Relaxed structures from a DFT study of CO2 adsorbed on Ru(10-15) precovered with 8.9 CO per nm²

They can include metastable forms and reference structures, such as a clean host or a free molecule. Learned potentials proposed many of the starting structures, and made any amorphous part.

A slab (C13O14Ru80), relaxed in rev-vdW-DF2 with the first 40 atoms held:
107
Lattice="12.5651 0 0 -1.1695 10.7792 0 0 0 25" pbc="T T F"
Ru 6.883 0.747 6
Ru 6.591 3.442 6
Ru 6.299 6.136 6
Ru 6.006 8.831 6
Ru 0.308 0.034 6.134
Ru 0.016 2.728 6.134
Ru -0.276 5.423 6.134
Ru -0.569 8.118 6.134
Ru 4.544 1.856 6.803
Ru 4.252 4.551 6.803
Ru 3.96 7.246 6.803
Ru 3.667 9.941 6.803
Ru 10.535 1.143 6.937
Ru 10.242 3.838 6.937
Ru 9.95 6.533 6.937
Ru 9.657 9.227 6.937
Ru 2.498 0.271 7.607
Ru 2.205 2.966 7.607
Ru 1.913 5.661 7.607
Ru 1.621 8.355 7.607
Ru 8.196 2.252 7.741
Ru 7.903 4.947 7.741
Ru 7.611 7.642 7.741
Ru 7.318 10.337 7.741
Ru 0.159 1.381 8.411
Ru -0.134 4.075 8.411
Ru -0.426 6.77 8.411
Ru -0.718 9.465 8.411
Ru 6.149 0.667 8.544
Ru 5.857 3.362 8.544
Ru 5.564 6.057 8.544
Ru 5.272 8.752 8.544
Ru 10.385 2.49 9.214
Ru 10.092 5.185 9.214
Ru 9.8 7.88 9.214
Ru 9.508 10.574 9.214
Ru 3.81 1.777 9.348
Ru 3.518 4.471 9.348
Ru 3.225 7.166 9.348
Ru 2.933 9.861 9.348
Ru 8.361 0.897 10.013
Ru 8.045 3.593 9.998
Ru 7.762 6.292 9.998
Ru 7.46 8.995 9.996
Ru 1.759 0.198 10.105
Ru 1.478 2.885 10.118
Ru 1.177 5.579 10.118
Ru 0.889 8.285 10.108
Ru 5.993 2.02 10.762
Ru 5.696 4.697 10.774
Ru 5.403 7.399 10.785
Ru 5.103 10.099 10.772
Ru 11.983 1.298 10.941
Ru 11.659 3.995 10.888
Ru 11.384 6.698 10.928
Ru 11.073 9.38 10.903
Ru 3.906 0.418 11.587
Ru 3.648 3.142 11.641
Ru 3.357 5.797 11.569
Ru 9.637 2.413 11.703
Ru 9.344 5.088 11.685
Ru 9.063 7.788 11.695
Ru 3.048 8.506 11.678
Ru 8.771 10.47 11.829
Ru 1.609 1.539 12.313
Ru 0.947 6.933 12.332
Ru 1.275 4.208 12.422
Ru 0.693 9.658 12.414
Ru 7.576 0.842 12.54
Ru 7.298 3.521 12.458
Ru 7.044 6.173 12.528
Ru 6.694 8.922 12.454
Ru 12.19 0.051 13.17
Ru 11.83 2.654 13.199
Ru 11.501 5.354 13.196
Ru 11.26 7.986 13.177
Ru 5.241 1.954 13.326
Ru 5.03 4.584 13.344
Ru 4.733 7.315 13.403
Ru 4.418 10.033 13.357
C 2.79 7.403 13.547
C 8.884 9.406 13.645
O 7.808 9.067 14.231
C 8.156 1.058 14.35
C 1.638 4.111 14.297
C 7.68 6.178 14.329
O 1.86 7.187 14.318
O 10.024 9.329 14.33
C 0.835 9.872 14.313
C 10.666 3.865 14.412
C 5.03 0.575 14.829
C 11.874 1.379 14.773
C 5.706 3.294 14.812
C 11.224 6.574 14.772
C 4.664 5.949 14.912
C 5.074 8.778 14.868
O 9.936 3.793 15.324
O 8.484 1.164 15.447
O 1.858 4.053 15.428
O 8.025 6.177 15.427
O 0.931 9.964 15.461
O 4.686 0.539 15.948
O 11.804 1.252 15.933
O 6.126 3.333 15.907
O 11.121 6.713 15.927
O 4.403 5.834 16.044
O 5.414 8.829 15.985

A slab (C13O14Ru80), relaxed in rev-vdW-DF2 with the first 40 atoms held:
107
Lattice="12.5651 0 0 -1.1695 10.7792 0 0 0 25" pbc="T T F"
Ru 6.883 0.747 6
Ru 6.591 3.442 6
Ru 6.299 6.136 6
Ru 6.006 8.831 6
Ru 0.308 0.034 6.134
Ru 0.016 2.728 6.134
Ru -0.276 5.423 6.134
Ru -0.569 8.118 6.134
Ru 4.544 1.856 6.803
Ru 4.252 4.551 6.803
Ru 3.96 7.246 6.803
Ru 3.667 9.941 6.803
Ru 10.535 1.143 6.937
Ru 10.242 3.838 6.937
Ru 9.95 6.533 6.937
Ru 9.657 9.227 6.937
Ru 2.498 0.271 7.607
Ru 2.205 2.966 7.607
Ru 1.913 5.661 7.607
Ru 1.621 8.355 7.607
Ru 8.196 2.252 7.741
Ru 7.903 4.947 7.741
Ru 7.611 7.642 7.741
Ru 7.318 10.337 7.741
Ru 0.159 1.381 8.411
Ru -0.134 4.075 8.411
Ru -0.426 6.77 8.411
Ru -0.718 9.465 8.411
Ru 6.149 0.667 8.544
Ru 5.857 3.362 8.544
Ru 5.564 6.057 8.544
Ru 5.272 8.752 8.544
Ru 10.385 2.49 9.214
Ru 10.092 5.185 9.214
Ru 9.8 7.88 9.214
Ru 9.508 10.574 9.214
Ru 3.81 1.777 9.348
Ru 3.518 4.471 9.348
Ru 3.225 7.166 9.348
Ru 2.933 9.861 9.348
Ru 8.36 0.897 10.011
Ru 8.041 3.596 9.996
Ru 7.761 6.293 9.999
Ru 7.461 8.995 10
Ru 1.753 0.196 10.115
Ru 1.47 2.884 10.126
Ru 1.173 5.579 10.114
Ru 0.889 8.282 10.109
Ru 5.995 2.021 10.762
Ru 5.702 4.698 10.764
Ru 5.399 7.399 10.773
Ru 5.114 10.103 10.767
Ru 11.982 1.296 10.942
Ru 11.661 4.003 10.889
Ru 11.389 6.7 10.93
Ru 11.076 9.373 10.905
Ru 3.908 0.429 11.572
Ru 3.641 3.135 11.626
Ru 3.349 5.812 11.569
Ru 3.052 8.508 11.631
Ru 9.632 2.411 11.703
Ru 9.335 5.091 11.694
Ru 9.06 7.787 11.701
Ru 8.758 10.464 11.842
Ru 1.607 1.536 12.321
Ru 1.283 4.208 12.428
Ru 1.015 6.941 12.403
Ru 0.724 9.646 12.436
Ru 7.578 0.854 12.537
Ru 7.303 3.519 12.453
Ru 7.008 6.19 12.532
Ru 6.671 8.905 12.463
Ru 12.192 0.029 13.166
Ru 11.83 2.641 13.194
Ru 11.485 5.353 13.214
Ru 11.262 8.004 13.18
Ru 5.24 1.965 13.317
Ru 4.996 4.604 13.323
Ru 4.668 7.337 13.342
Ru 4.362 9.995 13.325
C 8.85 9.403 13.655
O 7.781 9.049 14.246
C 1.683 3.924 14.277
C 1.486 7.044 14.255
O 9.998 9.335 14.328
C 0.842 10.005 14.311
C 8.127 1.046 14.36
C 10.629 3.885 14.383
C 7.588 6.157 14.354
C 11.042 6.56 14.749
C 5.031 0.575 14.805
C 11.828 1.395 14.766
C 5.655 3.317 14.809
C 4.555 5.929 14.837
C 4.92 8.726 14.856
O 9.884 3.768 15.28
O 1.927 3.763 15.394
O 1.686 7.105 15.389
O 8.439 1.14 15.463
O 7.893 6.132 15.462
O 0.918 10.168 15.454
O 4.71 0.542 15.931
O 11.74 1.234 15.92
O 6.056 3.362 15.91
O 10.826 6.71 15.887
O 4.285 5.87 15.975
O 5.232 8.767 15.982

A slab (C13O14Ru80), relaxed in rev-vdW-DF2 with the first 40 atoms held:
107
Lattice="12.5651 0 0 -1.1695 10.7792 0 0 0 25" pbc="T T F"
Ru 6.883 0.747 6
Ru 6.591 3.442 6
Ru 6.299 6.136 6
Ru 6.006 8.831 6
Ru 0.308 0.034 6.134
Ru 0.016 2.728 6.134
Ru -0.276 5.423 6.134
Ru -0.569 8.118 6.134
Ru 4.544 1.856 6.803
Ru 4.252 4.551 6.803
Ru 3.96 7.246 6.803
Ru 3.667 9.941 6.803
Ru 10.535 1.143 6.937
Ru 10.242 3.838 6.937
Ru 9.95 6.533 6.937
Ru 9.657 9.227 6.937
Ru 2.498 0.271 7.607
Ru 2.205 2.966 7.607
Ru 1.913 5.661 7.607
Ru 1.621 8.355 7.607
Ru 8.196 2.252 7.741
Ru 7.903 4.947 7.741
Ru 7.611 7.642 7.741
Ru 7.318 10.337 7.741
Ru 0.159 1.381 8.411
Ru -0.134 4.075 8.411
Ru -0.426 6.77 8.411
Ru -0.718 9.465 8.411
Ru 6.149 0.667 8.544
Ru 5.857 3.362 8.544
Ru 5.564 6.057 8.544
Ru 5.272 8.752 8.544
Ru 10.385 2.49 9.214
Ru 10.092 5.185 9.214
Ru 9.8 7.88 9.214
Ru 9.508 10.574 9.214
Ru 3.81 1.777 9.348
Ru 3.518 4.471 9.348
Ru 3.225 7.166 9.348
Ru 2.933 9.861 9.348
Ru 8.343 0.908 9.998
Ru 8.042 3.603 9.996
Ru 7.776 6.309 10.013
Ru 7.464 8.982 10
Ru 1.753 0.192 10.114
Ru 1.473 2.882 10.128
Ru 1.173 5.578 10.114
Ru 0.89 8.28 10.11
Ru 5.998 2.022 10.757
Ru 5.701 4.699 10.768
Ru 5.404 7.403 10.767
Ru 5.109 10.106 10.773
Ru 11.984 1.289 10.937
Ru 11.663 4 10.888
Ru 11.386 6.697 10.935
Ru 11.077 9.373 10.905
Ru 3.908 0.427 11.571
Ru 3.639 3.134 11.629
Ru 3.354 5.808 11.566
Ru 3.054 8.511 11.632
Ru 9.626 2.411 11.693
Ru 9.341 5.093 11.705
Ru 8.76 10.512 11.697
Ru 9.05 7.833 11.847
Ru 1.591 1.525 12.322
Ru 1.285 4.197 12.429
Ru 1.033 6.934 12.406
Ru 0.724 9.648 12.437
Ru 7.582 0.847 12.532
Ru 7.305 3.518 12.452
Ru 7.006 6.182 12.538
Ru 6.672 8.91 12.462
Ru 12.147 0.001 13.174
Ru 11.822 2.618 13.189
Ru 11.498 5.334 13.216
Ru 11.317 7.987 13.17
Ru 5.247 1.962 13.312
Ru 4.992 4.6 13.326
Ru 4.672 7.334 13.339
Ru 4.362 9.993 13.328
C 8.901 8.885 13.657
O 7.783 9.004 14.249
C 1.69 3.887 14.272
C 1.506 7.015 14.258
O 10.011 9.208 14.323
C 0.857 9.974 14.315
C 8.16 0.99 14.351
C 10.623 3.868 14.371
C 7.576 6.097 14.36
C 5.036 0.576 14.805
C 11.782 1.35 14.758
C 5.661 3.315 14.806
C 4.561 5.926 14.839
C 11.075 6.515 14.757
C 4.915 8.725 14.857
O 9.872 3.75 15.263
O 1.937 3.713 15.388
O 1.705 7.07 15.392
O 8.476 1.068 15.454
O 7.886 6.056 15.467
O 0.928 10.136 15.458
O 4.712 0.549 15.93
O 11.682 1.208 15.914
O 6.064 3.353 15.907
O 10.848 6.689 15.888
O 4.301 5.869 15.978
O 5.226 8.762 15.983

A slab (C13O14Ru80), relaxed in rev-vdW-DF2 with the first 40 atoms held:
107
Lattice="12.5651 0 0 -1.1695 10.7792 0 0 0 25" pbc="T T F"
Ru 6.883 0.747 6
Ru 6.591 3.442 6
Ru 6.299 6.136 6
Ru 6.006 8.831 6
Ru 0.308 0.034 6.134
Ru 0.016 2.728 6.134
Ru -0.276 5.423 6.134
Ru -0.569 8.118 6.134
Ru 4.544 1.856 6.803
Ru 4.252 4.551 6.803
Ru 3.96 7.246 6.803
Ru 3.667 9.941 6.803
Ru 10.535 1.143 6.937
Ru 10.242 3.838 6.937
Ru 9.95 6.533 6.937
Ru 9.657 9.227 6.937
Ru 2.498 0.271 7.607
Ru 2.205 2.966 7.607
Ru 1.913 5.661 7.607
Ru 1.621 8.355 7.607
Ru 8.196 2.252 7.741
Ru 7.903 4.947 7.741
Ru 7.611 7.642 7.741
Ru 7.318 10.337 7.741
Ru 0.159 1.381 8.411
Ru -0.134 4.075 8.411
Ru -0.426 6.77 8.411
Ru -0.718 9.465 8.411
Ru 6.149 0.667 8.544
Ru 5.857 3.362 8.544
Ru 5.564 6.057 8.544
Ru 5.272 8.752 8.544
Ru 10.385 2.49 9.214
Ru 10.092 5.185 9.214
Ru 9.8 7.88 9.214
Ru 9.508 10.574 9.214
Ru 3.81 1.777 9.348
Ru 3.518 4.471 9.348
Ru 3.225 7.166 9.348
Ru 2.933 9.861 9.348
Ru 8.362 0.897 10.013
Ru 8.042 3.594 9.995
Ru 7.76 6.293 9.997
Ru 7.464 8.995 10.001
Ru 1.759 0.187 10.103
Ru 1.475 2.887 10.122
Ru 1.17 5.586 10.121
Ru 0.885 8.275 10.118
Ru 5.993 2.022 10.766
Ru 5.702 4.7 10.763
Ru 5.404 7.398 10.769
Ru 5.116 10.1 10.765
Ru 11.974 1.288 10.938
Ru 11.666 3.984 10.888
Ru 11.398 6.704 10.938
Ru 11.076 9.387 10.907
Ru 3.921 0.427 11.573
Ru 3.652 3.138 11.63
Ru 3.339 5.807 11.568
Ru 3.043 8.504 11.622
Ru 9.628 2.417 11.705
Ru 9.331 5.098 11.69
Ru 9.057 7.78 11.7
Ru 8.765 10.458 11.847
Ru 1.006 6.935 12.324
Ru 1.622 1.534 12.405
Ru 1.272 4.258 12.425
Ru 0.736 9.596 12.439
Ru 7.581 0.852 12.537
Ru 7.304 3.522 12.454
Ru 7.006 6.19 12.532
Ru 6.672 8.902 12.461
Ru 12.191 0.002 13.167
Ru 11.782 2.64 13.214
Ru 11.506 5.374 13.192
Ru 11.291 8.014 13.172
Ru 5.273 1.965 13.331
Ru 4.987 4.603 13.326
Ru 4.637 7.339 13.325
Ru 4.373 9.999 13.321
C 8.844 9.401 13.659
C 2.093 1.685 14.252
C 10.58 3.883 14.344
C 1.408 4.622 14.3
O 7.778 9.047 14.251
C 1.138 9.336 14.285
O 9.997 9.317 14.325
C 8.116 1.057 14.361
C 7.599 6.178 14.351
C 5.149 0.558 14.832
C 11.625 1.409 14.757
C 5.628 3.346 14.827
C 4.466 5.946 14.814
C 11.218 6.567 14.763
C 4.937 8.697 14.841
O 9.819 3.835 15.235
O 2.297 1.765 15.384
O 1.521 4.796 15.438
O 1.361 9.178 15.409
O 8.407 1.161 15.47
O 7.926 6.173 15.453
O 11.442 1.178 15.886
O 6.008 3.391 15.935
O 4.159 5.892 15.943
O 11.097 6.731 15.913
O 4.886 0.53 15.972
O 5.266 8.738 15.962

A slab (C13O14Ru80), relaxed in rev-vdW-DF2 with the first 40 atoms held:
107
Lattice="12.5651 0 0 -1.1695 10.7792 0 0 0 25" pbc="T T F"
Ru 6.883 0.747 6
Ru 6.591 3.442 6
Ru 6.299 6.136 6
Ru 6.006 8.831 6
Ru 0.308 0.034 6.134
Ru 0.016 2.728 6.134
Ru -0.276 5.423 6.134
Ru -0.569 8.118 6.134
Ru 4.544 1.856 6.803
Ru 4.252 4.551 6.803
Ru 3.96 7.246 6.803
Ru 3.667 9.941 6.803
Ru 10.535 1.143 6.937
Ru 10.242 3.838 6.937
Ru 9.95 6.533 6.937
Ru 9.657 9.227 6.937
Ru 2.498 0.271 7.607
Ru 2.205 2.966 7.607
Ru 1.913 5.661 7.607
Ru 1.621 8.355 7.607
Ru 8.196 2.252 7.741
Ru 7.903 4.947 7.741
Ru 7.611 7.642 7.741
Ru 7.318 10.337 7.741
Ru 0.159 1.381 8.411
Ru -0.134 4.075 8.411
Ru -0.426 6.77 8.411
Ru -0.718 9.465 8.411
Ru 6.149 0.667 8.544
Ru 5.857 3.362 8.544
Ru 5.564 6.057 8.544
Ru 5.272 8.752 8.544
Ru 10.385 2.49 9.214
Ru 10.092 5.185 9.214
Ru 9.8 7.88 9.214
Ru 9.508 10.574 9.214
Ru 3.81 1.777 9.348
Ru 3.518 4.471 9.348
Ru 3.225 7.166 9.348
Ru 2.933 9.861 9.348
Ru 8.336 0.904 10.004
Ru 8.052 3.601 9.995
Ru 7.75 6.293 10.004
Ru 7.466 8.99 9.995
Ru 1.761 0.186 10.121
Ru 1.461 2.891 10.123
Ru 1.178 5.573 10.125
Ru 0.876 8.278 10.118
Ru 6.002 2.007 10.768
Ru 5.703 4.717 10.769
Ru 5.417 7.395 10.768
Ru 5.12 10.106 10.766
Ru 11.951 1.296 10.899
Ru 11.688 3.995 10.931
Ru 11.367 6.684 10.897
Ru 11.102 9.385 10.924
Ru 3.92 0.421 11.632
Ru 3.622 3.128 11.575
Ru 3.335 5.811 11.636
Ru 3.036 8.515 11.572
Ru 9.634 2.405 11.698
Ru 9.341 5.105 11.697
Ru 9.049 7.795 11.699
Ru 8.759 10.494 11.699
Ru 1.326 4.23 12.338
Ru 0.749 9.621 12.322
Ru 1.576 1.525 12.443
Ru 0.984 6.929 12.44
Ru 7.596 0.828 12.463
Ru 7.328 3.522 12.542
Ru 7.009 6.218 12.464
Ru 6.74 8.909 12.543
Ru 11.829 2.661 13.195
Ru 11.541 5.326 13.194
Ru 11.233 8.05 13.194
Ru 10.955 10.721 13.193
Ru 5.291 1.906 13.309
Ru 4.974 4.653 13.325
Ru 4.697 7.294 13.314
Ru 4.384 10.046 13.316
C 1.937 1.38 14.309
C 7.969 3.597 14.339
C 1.204 7.133 14.326
C 7.375 8.976 14.341
C 10.973 1.172 14.407
C 10.368 6.59 14.396
C 6.064 0.644 14.764
C 4.916 3.259 14.822
C 11.505 3.972 14.758
C 5.423 6.043 14.789
C 4.249 8.66 14.811
C 10.964 9.355 14.767
O 10.219 1.104 15.299
O 9.615 6.495 15.287
O 2.157 1.279 15.44
O 8.309 3.634 15.437
O 7.718 9.013 15.439
O 1.992 4.38 15.502
O 1.334 7.27 15.466
O 6.524 0.694 15.842
O 11.44 3.969 15.928
O 5.844 6.092 15.884
O 3.962 8.61 15.945
O 10.926 9.366 15.935
O 4.69 3.197 15.972
C 1.964 4.213 16.665
O 1.934 4.051 17.816

A slab (C12O12Ru80), relaxed in rev-vdW-DF2 with the first 40 atoms held:
104
Lattice="12.5651 0 0 -1.1695 10.7792 0 0 0 25" pbc="T T F"
Ru 6.883 0.747 6
Ru 6.591 3.442 6
Ru 6.299 6.136 6
Ru 6.006 8.831 6
Ru 0.308 0.034 6.134
Ru 0.016 2.728 6.134
Ru -0.276 5.423 6.134
Ru -0.569 8.118 6.134
Ru 4.544 1.856 6.803
Ru 4.252 4.551 6.803
Ru 3.96 7.246 6.803
Ru 3.667 9.941 6.803
Ru 10.535 1.143 6.937
Ru 10.242 3.838 6.937
Ru 9.95 6.533 6.937
Ru 9.657 9.227 6.937
Ru 2.498 0.271 7.607
Ru 2.205 2.966 7.607
Ru 1.913 5.661 7.607
Ru 1.621 8.355 7.607
Ru 8.196 2.252 7.741
Ru 7.903 4.947 7.741
Ru 7.611 7.642 7.741
Ru 7.318 10.337 7.741
Ru 0.159 1.381 8.411
Ru -0.134 4.075 8.411
Ru -0.426 6.77 8.411
Ru -0.718 9.465 8.411
Ru 6.149 0.667 8.544
Ru 5.857 3.362 8.544
Ru 5.564 6.057 8.544
Ru 5.272 8.752 8.544
Ru 10.385 2.49 9.214
Ru 10.092 5.185 9.214
Ru 9.8 7.88 9.214
Ru 9.508 10.574 9.214
Ru 3.81 1.777 9.348
Ru 3.518 4.471 9.348
Ru 3.225 7.166 9.348
Ru 2.933 9.861 9.348
Ru 8.345 0.904 9.992
Ru 8.041 3.599 10.001
Ru 7.762 6.296 9.992
Ru 7.46 8.987 10.005
Ru 1.754 0.193 10.118
Ru 1.47 2.883 10.126
Ru 1.171 5.578 10.114
Ru 0.893 8.282 10.113
Ru 5.997 2.02 10.766
Ru 5.706 4.7 10.769
Ru 5.41 7.414 10.767
Ru 5.128 10.091 10.764
Ru 11.982 1.304 10.934
Ru 11.662 4.001 10.887
Ru 11.39 6.685 10.927
Ru 11.07 9.377 10.895
Ru 3.911 0.431 11.571
Ru 3.634 3.125 11.637
Ru 3.344 5.816 11.572
Ru 3.057 8.509 11.639
Ru 9.629 2.411 11.692
Ru 9.337 5.093 11.695
Ru 9.052 7.806 11.73
Ru 8.757 10.488 11.726
Ru 1.607 1.529 12.322
Ru 1.281 4.203 12.431
Ru 1.027 6.938 12.402
Ru 0.685 9.637 12.44
Ru 7.616 0.824 12.54
Ru 7.308 3.519 12.459
Ru 7.035 6.218 12.539
Ru 6.73 8.913 12.464
Ru 12.135 0.01 13.119
Ru 11.233 8.006 13.118
Ru 11.804 2.626 13.204
Ru 11.474 5.351 13.225
Ru 5.261 1.965 13.316
Ru 5.004 4.603 13.32
Ru 4.71 7.351 13.33
Ru 4.404 9.988 13.312
C 1.68 3.907 14.276
C 1.496 7.044 14.253
C 0.759 10.003 14.315
C 8.203 0.871 14.355
C 10.605 3.88 14.384
C 7.608 6.287 14.357
C 11.676 1.308 14.714
C 10.991 6.591 14.703
C 5.068 0.562 14.795
C 5.74 3.326 14.783
C 4.612 5.949 14.83
C 5.13 8.754 14.794
O 9.838 3.767 15.264
O 1.932 3.741 15.392
O 1.708 7.112 15.384
O 8.512 0.887 15.464
O 7.895 6.326 15.471
O 0.828 10.185 15.456
O 10.772 6.841 15.825
O 4.737 0.512 15.918
O 11.543 1.081 15.855
O 6.178 3.374 15.87
O 5.553 8.804 15.888
O 4.357 5.901 15.972
